With DFT (PBEsol), we obtain for Zr$_{3}$SiO$_{8}$ (space group P-43m, no. 215) an a of 5.011 angstrom.